| Crystal | Space group | Case | Functional | Remark | Result |
|---|---|---|---|---|---|
| (201)-oriented Tb3NbO7 surface | Cmcm, No. 63 | - | G₀W₀@r2SCAN, with the vacuum from r2SCAN | a learned potential puts a cut that couldn't be used 0.23 J/m² lower; the crystal distorts in a learned potential; 4f levels left out | EA (G0W0, most stable surface) 3.15 eV; IP (G0W0, most stable surface) 7.98 eV |
| CaZrN2 | R-3m | (10-14) surface | G₀W₀@r2SCAN, with the vacuum from r2SCAN | - | EA (G0W0, most stable surface) 2.62 eV; IP (G0W0, most stable surface) 4.11 eV |
| Mg3MoO6 | R3 | (11-20) surface | G₀W₀@r2SCAN, with the vacuum from r2SCAN | - | EA (G0W0, most stable surface) 4.34 eV; IP (G0W0, most stable surface) 8.83 eV |
| (100)-oriented Sc2Ge2O7 surface | Fd-3m, No. 227 | - | G₀W₀@r2SCAN, with the vacuum from r2SCAN | a learned potential puts a cut that couldn't be used 0.37 J/m² lower | EA (G0W0, most stable surface) 2.61 eV; IP (G0W0, most stable surface) 9.05 eV |
| (010)-oriented SrY2Si3O10 surface | P-1, No. 2 | - | band alignment in G0W0 (on r2SCAN's bands) | - | EA (G0W0, most stable surface) 0.26 eV |
| Be2GeO4 | R-3 | (21-31) surface | G₀W₀@r2SCAN, with the vacuum from r2SCAN | about 0.9 eV less on a face of like energy | EA (G0W0, most stable surface) 2.49 eV; IP (G0W0, most stable surface) 10.07 eV |
| (100)-oriented gamma-Ca2GeO4 surface | - | - | G₀W₀@r2SCAN, with the vacuum from r2SCAN | - | EA (G0W0, most stable surface) 0.02 eV; IP (G0W0, most stable surface) 6.50 eV |
| (100)-oriented ordered Sc0.5In0.5N surface | Pmma, No. 51 | - | G₀W₀@r2SCAN, with the vacuum from r2SCAN | - | EA (G0W0, most stable surface) 3.25 eV; IP (G0W0, most stable surface) 5.12 eV |
| Bi2SiO5 | Cmc21 | (310) surface | G₀W₀@r2SCAN, with the vacuum from r2SCAN | about 1.4 eV less on a face of like energy | EA (G0W0, most stable surface) 3.31 eV; IP (G0W0, most stable surface) 7.81 eV |
| (010)-oriented CaAl2O4 surface | P2_1/m, No. 11 | - | G₀W₀@r2SCAN, with the vacuum from r2SCAN | - | EA (G0W0, most stable surface) -0.73 eV; IP (G0W0, most stable surface) 7.49 eV |
| (131)-oriented Ca5CdO6 surface | C2/m, No. 12 | - | G₀W₀@r2SCAN, with the vacuum from r2SCAN | - | EA (G0W0, most stable surface) 0.46 eV; IP (G0W0, most stable surface) 5.79 eV |
| BaGeO3 | P212121 | (001) surface | G₀W₀@r2SCAN, with the vacuum from r2SCAN | - | EA (G0W0, most stable surface) 0.89 eV; IP (G0W0, most stable surface) 7.36 eV |
| (010)-oriented Bi4O4Se3 surface | Amm2, No. 38 | - | band alignment in G0W0 (on r2SCAN's bands) | a learned potential puts a cut that couldn't be used 0.09 J/m² lower | EA (G0W0, most stable surface) 3.46 eV |
| (100)-oriented Ca2AlNbO6 surface | Fm-3m, No. 225 | - | band alignment in G0W0 (on r2SCAN's bands) | from the mean of two faces 0.7 eV apart; about 1.6 eV more on a face of like energy; the crystal distorts in a learned potential | EA (G0W0, most stable surface) 1.43 eV |
| (11-1)-oriented ordered BeGeAs1.5P0.5 surface | C2, No. 5 | - | band alignment in G0W0 (on r2SCAN's bands) | - | EA (G0W0, most stable surface) 4.40 eV |
| (101)-oriented ordered Hf0.875Zr0.125O2 surface | I-4m2, No. 119 | - | G₀W₀@r2SCAN, with the vacuum from r2SCAN | about 0.6 eV more on a face of like energy | EA (G0W0, most stable surface) 2.00 eV; IP (G0W0, most stable surface) 8.68 eV |
| (010)-oriented wurtzite-derived MgGeN2 surface | - | - | G₀W₀@r2SCAN, with the vacuum from r2SCAN | - | EA (G0W0, most stable surface) 2.42 eV |
| (010)-oriented CaNb2O4 surface | Pbcm, No. 57 | - | G₀W₀@r2SCAN, with the vacuum from r2SCAN | - | EA (G0W0, most stable surface) 0.42 eV; IP (G0W0, most stable surface) 2.51 eV |
| (211)-oriented pyrochlore Y2Ge2O7 surface | Fd-3m, No. 227 | - | G₀W₀@r2SCAN, with the vacuum from r2SCAN | a learned potential puts a cut that couldn't be used 0.36 J/m² lower | EA (G0W0, most stable surface) 2.37 eV; IP (G0W0, most stable surface) 8.20 eV |
| RaSiO3 | P212121 | (001) surface | G₀W₀@r2SCAN, with the vacuum from r2SCAN | - | EA (G0W0, most stable surface) 0.13 eV; IP (G0W0, most stable surface) 7.05 eV |
| (100)-oriented zircon-type ZrSiO4 surface | - | - | G₀W₀@r2SCAN, with the vacuum from r2SCAN | - | EA (G0W0, most stable surface) 2.28 eV; IP (G0W0, most stable surface) 9.58 eV |
| (110)-oriented α-ZnP2O6 surface | C2/c, No. 15 | - | band alignment in G0W0 (on r2SCAN's bands) | - | EA (G0W0, most stable surface) 1.59 eV |